Simulation summary

We ran HISS on the (11-20) surface of Zr2S in P-3m1 (14.1 Å film) and found that its density of states within about 0.2 eV of the Fermi level is 0.338 states/eV per atom.

When the (100) surface plane of Ba-Mg-In compound Ba2Mg6In in C2/m, No. 12 (5.3 Å thick film) is calculated with PBEsol, the density of states within about 0.2 eV of the Fermi level is 0.870 states/eV per atom.

When a (11-20)-cut slab of tantalum niobium carbide Ta2Nb2C3 (thickness ≈ 8 Å, indices referred to the ordered cell) is calculated with HSE06, the density of states within about 0.2 eV of the Fermi level is 0.427 states/eV per atom.

We ran r2SCAN on the erbium manganese silicide ErMn2Si2 in I4/mmm, No. 139 (remark: doubtful: the run may have ended in a false, metastable or unconverged electronic or spin state) and found that its density of states within about 0.2 eV of the Fermi level is 1.276 states/eV per atom and its spin polarisation near the Fermi level is -74.21 %.

We ran mBEEF on the (10-10) surface of Mg3Y3Pd2Au in P-62m (12.9 Å film) and found that its density of states within about 0.2 eV of the Fermi level is 0.846 states/eV per atom.

We ran HSE12 on the (001) surface of PtNiZn3 in C2/c (8.6 Å film) and found that its density of states within about 0.2 eV of the Fermi level is 0.263 states/eV per atom.

We ran r²SCAN+SOC on the (110) surface of V2Pt3 in I4/mmm (3.8 Å film) (remark: doubtful) and found that its density of states within about 0.2 eV of the Fermi level is 1.213 states/eV per atom.

We ran HSE06 on the (010) surface plane of Nb-W-Mo compound NbW2Mo3 in Cmmm, No. 65 (4.7 Å thick film) and found that its density of states within about 0.2 eV of the Fermi level is 1.461 states/eV per atom.

We ran r2SCAN on a (001)-cut slab of nickel bismuth selenide NiBiSe (t ≈ 9 Å, outermost Bi atoms replaced with In) and found that its density of states within about 0.2 eV of the Fermi level is 0.543 states/eV per atom.

When the Zr-Ag-Al compound Zr2AgAl2 in P4/mbm, No. 127 is calculated with r2SCAN, the density of states within about 0.2 eV of the Fermi level is 0.408 states/eV per atom.

We ran BEEF-vdW on the (001) surface plane of Ti-Cu compound TiCu4 in Pnma, No. 62 (12.8 Å thick film) and found that its density of states within about 0.2 eV of the Fermi level is 0.593 states/eV per atom.

When the (0001) surface plane of Cu-Al compound CuAl4 in R-3m, No. 166 (11.1 Å thick film) is calculated with r²SCAN+D3(BJ), the density of states within about 0.2 eV of the Fermi level is 0.305 states/eV per atom.

We ran HSE06 on the (11-20) surface plane of vanadium iridium carbide V2IrC in P6_3/mmc, No. 194 (7.1 Å thick film) and found that its density of states within about 0.2 eV of the Fermi level is 0.512 states/eV per atom.

We ran PBEsol on the (101) surface plane of Au-Cu compound Au4Cu in I4/mmm, No. 139 (5.7 Å thick film) and found that its density of states within about 0.2 eV of the Fermi level is 0.302 states/eV per atom.

When HfTaS3Se in Pm is calculated with LDA, the density of states within about 0.2 eV of the Fermi level is 0.357 states/eV per atom.

When a (010)-cut slab of Ti-Rh compound TiRh2 (t ≈ 8 Å, outermost Rh atoms replaced with Ni) is calculated with r2SCAN, the density of states within about 0.2 eV of the Fermi level is 0.684 states/eV per atom.

We ran r²SCAN+SOC on the (11-20) surface of InSn2Te3 in P-3m1 (6.6 Å film) (remark: doubtful) and found that its density of states within about 0.2 eV of the Fermi level is 0.332 states/eV per atom.

We ran HSE06 on the yttrium tin carbide Y2SnC in R-3m, No. 166 and found that its density of states within about 0.2 eV of the Fermi level is 0.234 states/eV per atom and its mean Fermi velocity is 7.672 10⁵ m/s.

We ran r²SCAN+SOC on the Ti-Ta-Mo compound TiTaMo3 in Fmm2, No. 42 and found that its density of states within about 0.2 eV of the Fermi level is 0.887 states/eV per atom.

When Ti4Al in Imma is calculated with r2SCAN, the density of states within about 0.2 eV of the Fermi level is 1.114 states/eV per atom.

We ran r2SCAN on the (010) surface of FeZn2 in Cmcm (13.9 Å film) and found that its density of states within about 0.2 eV of the Fermi level is 0.407 states/eV per atom, its spin polarisation near the Fermi level is -19.87 % and its largest spin moment on one atom is 2.783 μB.

When the (100) surface plane of Zr-Bi compound ZrBi in P4/nmm, No. 129 (11.9 Å thick film) is calculated with PBEsol, the density of states within about 0.2 eV of the Fermi level is 0.672 states/eV per atom.

We ran HISS on PtNi3Cu2Al4 in P3m1 and found that its density of states within about 0.2 eV of the Fermi level is 0.364 states/eV per atom.

We ran PBEsol on the (010) surface plane of Ti-Mo-Pt compound Ti3Mo2Pt in Cmmm, No. 65 (6.6 Å thick film) and found that its density of states within about 0.2 eV of the Fermi level is 1.168 states/eV per atom.

When the (10-10) surface plane of titanium silicide Ti5Si in R32, No. 155 (4.3 Å thick film) is calculated with r2SCAN, the density of states within about 0.2 eV of the Fermi level is 1.154 states/eV per atom.

When LaYAgCu in P4mm is calculated with PBEsol, the density of states within about 0.2 eV of the Fermi level is 0.896 states/eV per atom, the shear modulus (Hill average) is 21.98 GPa, the Young's modulus (Hill average) is 59.41 GPa, the elastic constant C11 is 82.19 GPa, the elastic constant C12 is 56.78 GPa and the elastic constant C13 is 57.29 GPa.

When the (100) surface plane of Fe-Pt-Ni compound Fe2Pt4Ni3 in C2/m, No. 12 (7.8 Å thick film) is calculated with HSE06, the density of states within about 0.2 eV of the Fermi level is 0.321 states/eV per atom, the spin polarisation near the Fermi level is -16.85 % and the largest spin moment on one atom is 3.718 μB.

We ran PBEsol on a (010)-cut slab of CuGeSiP3 (thickness ≈ 8 Å, indices referred to the ordered cell) and found that its density of states within about 0.2 eV of the Fermi level is 0.249 states/eV per atom.

We ran optPBE-vdW on the (11-20) surface plane of Au-Cu-Sn compound Au5CuSn6 in P-31m, No. 162 (11.2 Å thick film) and found that its density of states within about 0.2 eV of the Fermi level is 0.456 states/eV per atom.

When a (110)-cut slab of Sr-Ca-Pt-Au compound SrCaPtAu (t ≈ 8 Å, outermost Au atoms replaced with Pd) is calculated with PBEsol (remark: doubtful), the density of states within about 0.2 eV of the Fermi level is 0.322 states/eV per atom.

When the (010) surface of Ta2NbAsP2 in Amm2 (5.0 Å film) is calculated with r²SCAN+D3(BJ)-ATM, the density of states within about 0.2 eV of the Fermi level is 0.488 states/eV per atom.

When the (010) surface of Ca8Mg2In in Imm2 (8.8 Å film) is calculated with PBEsol, the density of states within about 0.2 eV of the Fermi level is 0.905 states/eV per atom.